First-principles data

We ran DFT (r2SCAN) on Nb_Rh at the unstable stacking fault along the 1/6[11-2] slip path on (111) in cubic Rh (Fm-3m) (remark: not checked against measurements) and found that its E_seg at the site nearest the fault plane, negative for binding is -0.009 eV, its segregation energy at the lowest-energy site near the fault (negative = bound) is -0.153 eV and its Δγ per 1% of sites (dilute random solution estimate) is -7.6 mJ/m².
We ran r2SCAN+rVV10 on a surface N atom (bonded to 5 Ti, and to Si of the adsorbate; level with the adsorbate-free surface's top heavy atom) beside intact adsorbed SiH3(NiPr2) on clean (100)-oriented TiN surface (adsorption density 0.86 nm⁻²) and found that its shortest N–Ti bond is 2.13 Å, its maximum N–Ti bond length is 2.24 Å and its N–Si bond length to the adsorbate is 1.76 Å.